Calculated properties

Crystal; Space group; Case; Theory; Remark; E_f [eV]
HfCoIn5; P4/mmm; neutral In vacancy (11-fold site), 28-atom cell, from the pure elements; HSE06 hybrid DFT; doubtful: it includes the strain energy of another functional's geometry; 0.46
RhCo5Pt2; I4/mmm, #139; neutral Co vacancy defect (VCo) (next to 6 Co, 4 Pt and 2 Rh), 32-atom cell, from the pure elements; r2SCAN meta-GGA; doubtful: it includes the strain energy of another functional's geometry; 1.34